Calculated properties

With PBEsol, we obtain for Li3MoO3F3 (R3) a static dielectric constant of 10.

With PBEsol, we obtain for SrSiN2 (I-42d, tetragonal) a static dielectric constant of 15.

Calculations on ordered Al0.8Ga0.2N (Immm, orthorhombic) (-1.2% biaxial strain parallel to (001)) with r2SCAN+D4 yield a static dielectric constant of 19.

Calculations on orthorhombic BeSiN2 (pressure: 2.5 GPa) with r²SCAN yield a static dielectric constant of 8.

Calculations on ordered NaGaSe0.5Te1.5 (C2, monoclinic) with r²SCAN yield a static dielectric constant of 9.

With PBEsol, we obtain for AgNa2PO4 (I-42m, tetragonal) a static dielectric constant of 6.

With PBEsol, we obtain for Mg2GeO4 (Imma, orthorhombic) (pressure: 16 GPa) a static dielectric constant of 8.

With PBEsol, we obtain for ordered Ba0.25Sr0.5Ca0.25Te (P2/m, monoclinic) (-0.5% biaxial strain parallel to (100)) a static dielectric constant of 13.